{"compound": "Zr6N", "space_group": "P-31m", "system": "interstitial F", "method": "r2SCAN", "single-atom fluorine binding energy in the host [eV]": 4.50, "ΔV on adding one F atom [Å^3]": 4.2, "ΔM_tot of the cell on adding one F atom [μB]": 0.00}